First-principles data

When Ti2PdAl8 (space group P4/mmm) is calculated with r2SCAN, the mean interband ε2 from 800 to 2500 nm is 34.